{"formula": "HfZrO4", "sg": "Pc", "case": "W on Hf's site next to a vacancy of Zr, polar orthorhombic phase, Hf and Zr in alternate (001) planes, charge -2, atom: O with 1 W at 1.83 Å, 1 Hf at 2.34 Å and 1 Zr at 2.39 Å, 1.8 Å from the defect", "xc": "PBEsol ΔSCF on r²SCAN geometries", "remark": "such values missed their lab check", "O 1s core-level shift relative to the same site in the perfect crystal [eV]": 0.71, "O 1s XPS chemical shift vs. the mean of all oxygen sites in the defect-free crystal [eV]": 0.48}
{"formula": "SiCl3OCH(CH3)2 adsorbed on Si-terminated C49-TiSi2(021) (axes a < c < b)", "xc": "RPBE//rev-vdW-DF2", "remark": "the same calculation in rev-vdW-DF2 missed its lab check", "adsorption energy E_ads (negative = bound) [eV]": 0.25, "formation energy, gas references CH4, H2O, SiH4, HCl and H2 [eV]": 0.01}
{"formula": "monoclinic indium gallium zinc oxide (InGaZnO4)", "sg": "P2/m, #10", "case": "tungsten incorporated on the indium sublattice next to lithium incorporated on the zinc sublattice (WIn–LiZn), no cation disorder, lowest-energy defect geometry at each charge", "xc": "HSE06", "remark": "it may have changed its form; not checked against measurements", "ΔE_form (+2% biaxial strain, (001) plane, q = +2, EF at VBM) [meV]": 301}
{"formula": "Si(100)-(2×1), with one H on each dimer atom", "case": "reaction Si-H* + SiMe3(NMe2) → Si-SiMe3* + HNMe2 (ligand exchange on a hydrogen-ended surface), 1.18 nm² cell", "xc": "r²SCAN+rVV10", "remark": "not checked against measurements", "Ea from the adsorbed state [eV]": 1.21, "transition-state energy relative to the separated reactants [eV]": 0.77, "barrier for the back reaction of the adsorbed products [eV]": 0.96, "overall energy barrier including desorption (largest rise from any state to a later one) [eV]": 1.21}
{"formula": "pristine Co(0001)", "case": "MoO2Cl2 adsorbed on a full inhibitor layer of aniline (bound by aniline → C6H6N* + ½ H2; 2.0 per nm²), surface cell area 1.47 nm², p = 10 Pa", "xc": "transition-state theory on rev-vdW-DF2//r²SCAN+rVV10", "remark": "not checked against measurements; the inhibitors move aside, over an unknown barrier; with estimated vibrations", "log10(θ) at adsorption-desorption equilibrium for the intact molecule, 400 °C, reactions ignored": -3.9}
{"formula": "Ag at the Σ17 (410)[001] symmetric tilt grain boundary in fcc Cu", "case": "areal solute density 1.26 atoms/nm²", "xc": "PBEsol", "remark": "the same calculation in r2SCAN missed its lab check", "most negative segregation energy among the sites, from the most stable site in bulk Cu (negative = attractive) [eV]": -0.84}
{"formula": "Si2H6* → SiH3SiH2* + H* on Rh(111) precovered with 9.9 Si/nm²", "case": "supercell area of 1.01 nm²", "xc": "rev-vdW-DF2", "remark": "this method missed its lab check on clean surfaces' barriers", "activation energy from the adsorbed reactant [eV]": 0.25, "transition-state energy relative to the separately adsorbed products [eV]": 1.35, "transition-state level on the energy profile, with the gas-phase reactant as zero [eV]": -0.13}
{"formula": "a-In–Ga–Zn–O with cation ratio In:Ga:Zn = 3:1:1", "case": "O atom (bonded to 2 In and 1 Ga at 1.81 to 2.14 Å), defect-free quenched configuration #3", "xc": "HSE06 on r²SCAN geometries", "remark": "such values missed their lab check; a learned potential made the glass", "oxygen-17 quadrupolar coupling C_Q [MHz]": 5.24}
{"formula": "a-In–Ga–Zn–O with cation ratio In:Ga:Zn = 3:1:2", "case": "O atom (neighbours In at 2.16 Å (which has 5 O), In at 2.16 Å (5 O), Ga at 2.17 Å (5 O), In at 2.24 Å (6 O)), undefected host, quenched structure no. 4, broadening width 1 eV, energies corrected to reproduce the experimental peak in ZnO", "xc": "r²SCAN with half a core hole", "remark": "not checked against measurements; a learned potential made the glass", "O K-edge XAS peak cross-section (1st of 3 peaks) [Mb]": 0.78, "O K-edge XAS peak cross-section (peak 2 of 3) [Mb]": 0.62, "oxygen K-edge X-ray absorption cross section at peak 3 of 3 [Mb]": 1.13}
{"formula": "Ru(0001), with a quarter layer of O in hcp hollows (2×2), after adsorbing 23.8 F per nm²", "case": "1.01 nm² cell", "xc": "r²SCAN+rVV10", "remark": "a rebuilt layer, which a real surface needn't reach", "mean net atomic charge (Bader) before modification, surface Ru that gains 1 added F neighbours [e]": 0.14, "mean atoms-in-molecules (AIM) Bader charge after the modification for surface Ru having 1 added F in its coordination shell [e]": 0.41, "bond distance before modification, averaged over the intact back bonds to the O and Ru neighbors of surface Ru that goes on to bind 1 added F [Å]": 2.659, "average length of intact back bonds to O and Ru after modification, for surface Ru bonded to 1 added F [Å]": 2.644}
{"formula": "bare TiN (100) substrate", "case": "surface Ti atom (bonded to 5 N, and to N of the adsorbate; level with the adsorbate-free surface's top heavy atom; one of 3 alike) beside intact adsorbed ZrCp(NMe2)3, coverage 0.86 × 10¹⁴ cm⁻²", "xc": "RPBE ΔSCF on r²SCAN+rVV10 geometries", "remark": "its lab check passed, but had no case like this", "binding energy offset of the titanium 2p3/2 photoemission peak from the substrate's own peak [eV]": 0.16}
{"formula": "gaseous BH2(NCO)", "case": "name: (isocyanato)borane", "xc": "binary-encounter-Bethe (BEB) theory on Hartree-Fock orbitals with an ωB97M-V threshold", "remark": "not checked against measurements", "Maxwellian electron-impact ionization rate coefficient at Te = 2 eV [m³/s]": 7.3e-17, "Maxwellian electron-impact ionization rate coefficient at Te = 3 eV [m³/s]": 7.3e-16, "Maxwellian electron-impact ionization rate coefficient at Te = 5 eV [m³/s]": 5.8e-15, "Maxwellian electron-impact ionization rate coefficient at Te = 10 eV [m³/s]": 3.6e-14}
{"formula": "free pair of neutral sulfur and rhodium atoms", "case": "lowest-energy electronic solution found, head-on encounter, energy as ECM", "xc": "scalar-relativistic ωB97M-V", "remark": "not checked against measurements", "minimum interatomic separation R_min in a collision at 1 eV [Å]": 1.605, "minimum interatomic separation R_min in a collision at 3 eV [Å]": 1.545, "minimum interatomic separation R_min in a collision at 10 eV [Å]": 1.414, "minimum interatomic separation R_min in a collision at 30 eV [Å]": 1.230, "minimum interatomic separation R_min in a collision at 100 eV [Å]": 0.999, "minimum interatomic separation R_min in a collision at 300 eV [Å]": 0.786}
{"formula": "a-In–Ga–Zn–O with cation ratio In:Ga:Zn = 5:1:3", "case": "O atom (bonded to 2 In and 1 Ga; 2.92 Å from the defect) at an O vacancy holding two H (charge 0; as two H on metals; the missing O was bonded to 3 In and 1 Zn; nearest metals In at 1.9 Å, In at 2.5 Å, In at 2.5 Å, Zn at 2.6 Å and In at 3.6 Å)", "xc": "r2SCAN", "remark": "not checked against measurements; a learned potential made the glass; with the core hole its sign may differ", "ΔEB(O 1s, initial state) with respect to the pristine-film O average [eV]": 0.00, "initial-state chemical shift of the O 1s XPS binding energy from the same atom's defect-free value [eV]": 0.11}
{"formula": "dissociative electron attachment to gas-phase CFCl2 yielding Cl⁻ and CFCl", "xc": "r²SCAN-D4//ωB97X-D3(BJ)", "remark": "not checked against measurements", "thermochemical threshold at 0 K [eV]": -0.75}
{"formula": "Mn adatom on a free-standing 1H-WSe2 monolayer with a V_Se2 column vacancy (top and bottom Se of the same column missing)", "xc": "rev-vdW-DF2 on r²SCAN+rVV10 geometries", "remark": "the same calculation in r2SCAN+rVV10 missed its lab check", "binding energy at the most stable site, relative to the free atom (positive = bound) [eV]": 2.80, "saddle-point energy for permeation relative to the free atom [eV]": -0.71, "energy relative to an adatom on the pristine sheet at its deepest site [eV]": -2.44, "energy at the through-sheet saddle point with respect to an adatom on the defect-free sheet [eV]": -0.35}
{"formula": "Ge–Si oxidation by HO2⁻(aq) in SiGe modeled as the GeH2(SiH3)-SiH3 cluster", "case": "1 M etchant, +3 explicit H2O, multi-step oxidation", "xc": "PBE0-D3(BJ)/SMD//B3LYP-D4", "remark": "this method missed its lab check", "Gibbs free energy of the reactant complex relative to the separated reactants at 25 °C [kJ mol⁻¹]": 16.5, "relative Gibbs energy of TS1 (Si-O formation, 25 °C, separated reactants taken as zero) [kJ mol⁻¹]": 36.1, "ΔG(INT) vs. separated reactants (bond intact, 25 °C) [kJ mol⁻¹]": 13.5, "Gibbs energy of the second transition state relative to the separated reactants (Ge-O forms, Ge-Si breaks and O-O breaks, 25 °C) [kJ/mol]": 37.2, "Gibbs free energy change from the separated reactants to the product complex at 25 °C [kJ mol⁻¹]": -399.8}
{"formula": "Sn-O bond breaking (Sn-oxo resist model cluster: Sn(OH)3-OSn(OH)2CH3, reagent: HF, solvent: water)", "case": "3 additional explicit water molecules, 1 M etchant, pathway in which the metal first binds the incoming group", "xc": "ωB97M-V/SMD//B3LYP-D4", "remark": "this method missed its lab check; includes the metal's uptake of water; the metal may hold too few waters; forms with a further bridge, which can be much lower, were left out", "ΔE_elec of the reactant complex vs. separated reactants [kJ mol⁻¹]": -103.4, "electronic energy change from the separated reactants to the first transition state (forming the Sn-F bond) [kJ mol⁻¹]": -83.3, "Eel(INT1, bond intact, new non-water group on the metal) − Eel(separated reactants) [kJ mol⁻¹]": -145.2, "TS2 electronic energy (H transfer, vs. free reactants) [kJ mol⁻¹]": -106.7, "Eel(INT2) − Eel(separated reactants) with the bond intact and a new non-H2O ligand on the metal [kJ mol⁻¹]": -160.1, "relative electronic energy of TS3 (Sn-O scission, separated reactants set to zero) [kJ mol⁻¹]": -117.2}
{"formula": "surface reaction SiH2Cl2_ads → SiH2Cl_ads + Cl_ads on Ti5Si3(0001), Si/Ti termination", "xc": "harmonic transition-state theory on r²SCAN+rVV10//rev-vdW-DF2", "remark": "the same calculation in rev-vdW-DF2 missed its lab check on barriers; run without spin, with rev-vdW-DF2's change with spin added; the program warned about an electronic state; the barrier may be too low, as DFT didn't follow the whole path; it probably has a faster way to split", "log10 of the rate constant of the forward reaction in s⁻¹ at 200 °C": 12.0, "log10 of the rate constant of the forward reaction in s⁻¹ at 300 °C": 12.1, "log10 of the rate constant of the forward reaction in s⁻¹ at 400 °C": 12.2, "common logarithm of the rate constant of the back reaction in s⁻¹ per site, at 300 °C and unit coverages": -3.1, "reactive sticking coefficient at 300 °C (log10)": 0.0}
{"formula": "the gas-phase dissociation ReO(NMe2) → Re(NMe2) + O", "xc": "PBE0-D3(BJ)//ωB97X-D3(BJ)", "remark": "not checked against measurements", "D_0 [eV]": 6.88}
{"formula": "a-In–Ga–Zn–O with cation ratio In:Ga:Zn = 5:1:6", "case": "O atom (bonded to 2 In and 2 Zn; 2.80 Å from the defect) at an O vacancy holding one H (charge -1; as H on metal; the missing O was bonded to 1 In and 3 Zn; nearest metals Zn at 1.6 Å, Zn at 1.8 Å, In at 2.0 Å, Zn at 2.2 Å and Zn at 3.1 Å)", "xc": "HSE06 on r²SCAN geometries", "remark": "such values missed their lab check; a learned potential made the glass; it may ionize in a larger cell; metals trap two of the electrons, and in HSE06 such forms are almost never as stable as charge +1", "oxygen-17 quadrupolar coupling C_Q [MHz]": -3.30}
{"formula": "the gas-phase ion-pair formation e⁻ + SiMe2(NH2) → SiMe2⁺ + NH2⁻ + e⁻", "xc": "B2GP-PLYP-D3(BJ)//ωB97X-D3(BJ)", "remark": "not checked against measurements", "thermochemical threshold at 0 K [eV]": 10.46}
{"formula": "polar Pca2₁ Hf0.5Zr0.5O2 containing Mg on 3.12% of cation sites together with compensating O-site vacancies on 1.56% of O sites", "case": "in-plane cell vectors of the polar phase's (001) plane scaled by -2% biaxial strain, own orientation of lowest energy, one special quasi-random Zr16Hf15MgO63 cell", "xc": "r2SCAN", "remark": "not checked against measurements", "total energy difference with respect to the Pca2_1 ferroelectric film [meV per formula unit]": -23.7}
{"formula": "HCOOH* → HCOO* + H* on Mo(110) precovered with 10.7 O/nm²", "case": "supercell area of 1.12 nm²", "xc": "RPBE//rev-vdW-DF2", "remark": "not checked against measurements; the layer rearranges into a lower form than its reference; the layer has a lower arrangement that the search missed", "ΔE_rxn (species adsorbed separately) [eV]": -0.99}